DFT results

When ordered In₀.₂₅Ga₀.₇₅P₀.₇₅Sb₀.₂₅ (R3m) is calculated with GAM (remark: without LO-TO splitting), the top zone-centre optical mode is 349 cm-1. We ran r2SCAN on Al5N3As2 (Cm) and found that its lowest zone-centre optic mode frequency (negative when imaginary) is 87.31 cm-1. When In2SnTe (I-42d) is calculated with SevenNet-0 (machine-learned potential), the formation energy is -0.16 eV/atom. When InAl5AsSb5 (P3m1) (+1.5% biaxial strain in the (11-20) plane) is calculated with HSE06, the lowest zone-centre optic mode frequency (negative when imaginary) is 33.01 cm-1. When CuHfZr₂ (P4/mmm) is calculated with r2SCAN, the atomic volume is 20.0 A^3/atom. We ran HSE06 on Cu2HgSnSe2Te2 (Fmm2) (remark: doubtful) and found that its calculated electronic band gap is 0.24 eV. We ran SevenNet-l3i5 (machine-learned potential) on AlRh₄Zn₃ (I4/mmm) and found that its arithmetic mean of the Voigt and Reuss shear moduli is 53.97 GPa, its isotropic Young's modulus in the Voigt–Reuss–Hill (VRH) scheme is 147.5 GPa, its elastic stiffness c11 is 281.7 GPa, its elastic stiffness c12 is 112.8 GPa, its elastic stiffness c13 is 162.3 GPa and its elastic stiffness c33 is 220.7 GPa. When Nb₃Pt₄ (I4/mmm) is calculated with MACE-MPA-0 (machine-learned potential) (remark: without LO-TO splitting), the top zone-centre optical mode is 171 cm-1.